1. ScTiZr6Cu4 in I4mm, +1.2% biaxial strain in the (001) plane: r2SCAN volume 18.9 Å3/atom
2. Pt2SSe3 in Cm, #8: r²SCAN+D3(BJ) lowest Γ-point phonon frequency excluding acoustic modes (imaginary reported as negative) 92.06 cm-1
3. CuTiGe in I4/mmm: PBEsol formation energy per atom -0.52 eV atom⁻¹
4. InGa2BAsP3 in Cm, #8: GFN1-xTB (tight binding) volume 20.7 Å3/atom
5. Li4Cl3Br in Pm-3m, #221, ε_biax = +2.4% in the (001) plane: WC (remark: without LO-TO splitting) highest phonon wavenumber at q = 0 (without LO–TO splitting) 350 cm-1
6. Na3As-type tripotassium arsenide in P6_3/mmc, #194: HSE06 crystal density 2.121 g/cc, ⟨dNN⟩ 3.376 angstrom, unit-cell edge length a 5.811 angstrom, lattice parameter c 10.29 angstrom, mean distance between the arsenic site and the 11 closest atoms 3.596 angstrom [experiment: density = 2.14 g/cm³ (hexagonal, calculated from crystal structure), a = 5.794 Å (Na3As type)]
7. L10 PtPd in P4/mmm, #123: HSE06 (remark: doubtful: it includes the strain energy of another functional's geometry) energy relative to the CuPt-type phase 3.08 meV atom⁻¹
8. 3R-silver aluminium oxide: PET-OMAD-S (machine-learned potential) Hill-averaged shear modulus GH 63.45 GPa, Hill-averaged Young's modulus 168.7 GPa, elastic stiffness constant C11 296.0 GPa, elastic stiffness constant C12 82.74 GPa, elastic stiffness constant C13 68.59 GPa, elastic stiffness constant C33 480.6 GPa
9. BaCd2F6 in Immm, #71: PBEsol Hill-averaged shear modulus GH 17.30 GPa, Hill-averaged Young's modulus 48.66 GPa, νH 0.406, longitudinal wave speed cL in a polycrystal 4.316 km s⁻¹, speed of sound (shear waves, polycrystal) 1.716 km s⁻¹
10. Cu2Ag5 in C2/m, #12: HSEsol+SOC volume 15.4 Å3/atom
11. KBeSb in P6_3/mmc, #194: r2SCAN formation energy per atom -0.36 eV atom⁻¹
12. Sc2YAlO6 in R-3, #148: r2SCAN crystal density 4.251 g/cc, ⟨dNN⟩ 1.995 angstrom, unit-cell edge length a 5.475 angstrom, lattice parameter c 13.62 angstrom, mean distance between the scandium site and the 6 closest atoms 2.155 angstrom